Calculated properties

Calculations on a neutral S-on-Sn antisite defect (site 2 of 2) in ordered TaSnS₃.₅Se₀.₅ (P3m1) (cell size N_atoms = 48) with LDA yield a density of states within about 0.4 eV of the Fermi level of 0.311 states/eV per atom.

Calculations on a Bi substitutional on Se (site 8 of 10) in Ta₂Nb₂MoSe₁₀ (Cm) (1 out of 30) with r2SCAN+rVV10 (remark: doubtful: it includes the strain energy of another functional's geometry) yield a substitution energy of 2.0 eV.

Calculations on the neutral O vacancy (next to 1 O) in Ag₆TeO₈ (R3̄) (cell size N_atoms = 30) with HSE yield a density of states within about 0.4 eV of the Fermi level of 0.331 states/eV per atom.

With HSEsol, we obtain for the (100) surface of HfPtNiZn (I-4m2) (7.9 Å film) a work function of 4.4 eV.

Calculations on LiSbS (P2₁/m) with PET-MAD-S 1.6 (machine-learned potential) yield a volume of 24 Å³/atom.

With GGA-PBEsol, we obtain for PdNi₄S₈ (001) (F4̄3m) (t_film = 4.7 Å) (remark: doubtful: the gap is so narrow that the bands may be crossed or inverted) a calculated smallest direct gap of 0.203 eV.

With HSE, we obtain for TiAuAl (112̄0) (P6₃/mmc) (t_film = 4.4 Å) (remark: doubtful: it includes the strain energy of another functional's geometry) a surface energy of 1.6 J/m2.

With r²SCAN, we obtain for Co₂AgAl₄ (112̄0) (R3̄m) (t_film = 5.6 Å) (remark: doubtful: it includes the strain energy of another functional's geometry) a surface energy of 1.5 J/m2.

With HSE, we obtain for the neutral Ni vacancy (next to 6 Fe and 6 Ni) in Fe₃PtNi₄ (R3̄m) (cell size N_atoms = 32) a density of states within about 0.4 eV of the Fermi level of 0.323 states/eV per atom, a spin polarisation near the Fermi level of -42.24 % and a largest spin moment on one atom of 3.339 μB.

Calculations on a (101̄0) thin film of ZrNiAuAl (thickness of about 11 Å, with substitution of the outermost Au by Pd) with r²SCAN yield a density of states within about 0.2 eV of the Fermi level of 0.655 states/eV per atom.

Calculations on a Zr substitutional on In in InS (Pnnm) (1 out of 16) with PET-MAD-S 1.6+D3(BJ) (machine-learned potential) yield a substitution energy of -1.4 eV.

With HISS, we obtain for Ti₄Ru₅Sn (P4/mmm) a calculated band gap of 0.0 eV.

Calculations on a neutral Te-on-S antisite defect (site 1 of 3) in ordered GaTe₀.₂₅S₀.₇₅ (P3m1) (relative to the pure elements, supercell of 32 atoms) with rVV10 yield a formation energy of 0.9 eV.

Calculations on Ir₂CoNi (100) (I4̄m2) (t_film = 5.4 Å) with HSE (remark: doubtful: it includes the strain energy of another functional's geometry) yield a surface energy of 1.4 J/m2.

Calculations on IrPt₄Ni₇ (P3̄m1) with GGA-PBEsol yield a density of states within about 0.4 eV of the Fermi level of 1.481 states/eV per atom, a spin polarisation near the Fermi level of -41.81 % and a largest spin moment on one atom of 0.768 μB.

Calculations on InAl₂P₂Sb (100) (I4̄m2) (t_film = 8.2 Å) with GGA-PBEsol yield a surface energy of 0.7 J/m2.

With LDA, we obtain for WRu₂Si (110) (P4/mmm) (t_film = 8.1 Å) a work function of 5.0 eV.

With r²SCAN, we obtain for Ge (P43212) a bulk modulus of 64 GPa. As measured, it has a bulk modulus of 76 GPa (Ge-III, st12, pressure derivative fixed at 5, compression).

Calculations on the neutral Mo vacancy (site 1 of 2) in MoSiC₂ (R3m) (cell size N_atoms = 32) with r²SCAN yield a mean outward shift of the defect site's first shell of neighbours of 0.153 Å and a largest shift of a host atom of 0.236 Å.

With r²SCAN, we obtain for a Nb substitutional on Sn in wurtz-stannite Ag₂CdSnS₄ (1 out of 4) a net spin moment of the cell of 0.926 μB and a largest spin moment on one atom of 0.568 μB.

With HSE, we obtain for an Ag substitutional on Co in cubic Laves phase NbCo₂ (1 out of 16) a substitution energy of 1.2 eV.

With HSE, we obtain for the neutral B vacancy in HgB₂SnO₆ (R3̄) (cell size N_atoms = 40) (remark: doubtful) a calculated widest gap near the Fermi level of 1.998 eV.

Calculations on Mg₂ZnO₃ (001) (P4/nmm) (t_film = 12.7 Å) with HSE yield a surface energy of 0.6 J/m2.

Calculations on a (112̄0) thin film of PtPdNi₂ (thickness of about 8 Å, with substitution of the outermost Pd by Zn) with GGA-PBEsol yield a net magnetic moment of 0.5 μB/atom.

Calculations on W substituting for Ti in Ti2AlC MAX phase (P63/mmc) (1 in 16) with HSE yield a density of states within about 0.4 eV of the Fermi level of 0.286 states/eV per atom.

With r²SCAN, we obtain for a neutral Ca-on-Rh antisite defect in Ca₂RhIn₃ (R3̄m) (cell size N_atoms = 24) a mean outward shift of the defect site's first shell of neighbours of 0.137 Å and a largest shift of a host atom of 0.139 Å.

With r2SCAN+rVV10, we obtain for Mg₈Pd₂Sn₃ (Cmmm) (remark: doubtful: it includes the strain energy of another functional's geometry) a formation energy of -0.3 eV/atom.

Calculations on WRuIr2O8 (Cmm2) with r2SCAN+rVV10 yield a density of states within about 0.4 eV of the Fermi level of 0.457 states/eV per atom.

With LDA, we obtain for a Ca substitutional on Sc (8-fold site) in Sc₅Si₃ (P6₃/mcm) (1 out of 30) (remark: doubtful: it includes the strain energy of another functional's geometry) a substitution energy of 1.3 eV.

Calculations on SrMgPt2Zn (I-4m2) with PET-MAD-S 1.6 (machine-learned potential) yield a formation energy of -0.8 eV/atom.

With GGA-PBEsol, we obtain for the neutral As vacancy in RbAsO₂ (Pbcm) (relative to the pure elements, supercell of 32 atoms) a formation energy of 5.8 eV.

With PET-MAD-S 1.6 (machine-learned potential), we obtain for ZrInAl₂ (100) (I4̄m2) (t_film = 4.0 Å) a surface energy of 1.5 J/m2.